DFT results

We ran DD-PBE0 on HSE06 geometries on the Na(Mg)-V(Mg) associate in magnesia (charge -1, spin 1, about C2v symmetry, nucleus: Mg with 6 O at 2.02 to 2.16 Å, 2.02 Å from the atom with the most spin, mean of 2 alike) (remark: the isotropic part lacks core polarization) and found that its isotropic part of the ²⁵Mg hyperfine tensor is 1.48 MHz and its anisotropic ²⁵Mg hyperfine coupling constant b (A∥ = a + 2b) is -0.17 MHz.